With r²SCAN, we obtain for monoclinic RuTaTi₄(010) surface (space group No. 12) (slab thickness = 11.1 Å) a calculated energy band gap of 0.00 eV.
With LDA, we obtain for monoclinic AlSe (space group No. 8) a calculated energy band gap of 1.08 eV.
With mBEEF, we obtain for tetragonal Th₂NBiO (space group No. 119) a calculated energy band gap of 0.59 eV.
Calculations on rhombohedral AgK₂Fr₃SbP (space group No. 160) with PBEsol yield a calculated energy band gap of 0.73 eV.
Calculations on rhombohedral Rh₄TiMg₃ (space group No. 166) with HSE06 yield a calculated energy band gap of 0.00 eV.
With PBEsol, we obtain for monoclinic Cd₃ZnCa₄Ba₄ (space group No. 8) a calculated energy band gap of 0.00 eV.
With SOGGA, we obtain for monoclinic In₂ScYN₄ (space group No. 11) a calculated energy band gap of 1.14 eV.
Calculations on cubic CrMo (space group No. 221) with r²SCAN yield a calculated energy band gap of 0.00 eV.